Calculated properties

- TaTiCN (P4/mmm), +5.4% shear strain between [001] and [100]: DFT (r2SCAN) avg. NN distance rNN 2.179 Å, shortest C–neighbor distance in the first coordination shell 2.179 Å, longest C bond length in the first coordination shell 2.189 Å
- PtAg₃ (Pm-3m), +2.25% biaxial strain in the (001) plane, other dimensions held: EAM (force field) strain energy Es 13.20 meV atom⁻¹, avg. in-plane stress (+ = tension) 5.383 GPa
- SnWO5 (Pmn21), at 6 GPa: DFT (PBE) V/N 14 A^3/atom
- Cu2MnSiTe4 (I-42m), at 4 GPa: DFT (PBE) N(E) within ~0.2 eV of EF 0.165 states/eV per atom, electron spin polarization in an energy window around EF -0.07 %, maximum atom-resolved spin moment 3.900 μB
- Li₂TaNbO₆ (Pmm2): DFT (PBE) calculated energy gap 2.5 eV
- Si₇Ge₄Sn₃ (Cm): PET-OMat-S (machine-learned potential) modulus of rigidity (Hill average) 41.57 GPa, E_VRH 102.0 GPa, Poisson's ratio (Voigt–Reuss–Hill average) 0.227, Vickers hardness predicted by an empirical model 6.278 GPa, polycrystalline longitudinal sound velocity 5.343 km/s, S-wave velocity of the polycrystalline material 3.177 km/s
- K4Na4SiGe3As8 (C2), -1.2% biaxial strain in the (001) plane: DFT (PBE) (remark: doubtful) electron effective mass 1.00 m0
- RuFe₆ (C2/m), -1.5% uniaxial strain along [010]: DFT (PBEsol) cell length a 16.39 Å, lattice constant b 3.936 Å, c lattice constant 2.482 Å, D_calc 9.105 g/cm³, avg. NN distance rNN 2.422 Å, shortest Ru–neighbor distance in the first coordination shell 2.482 Å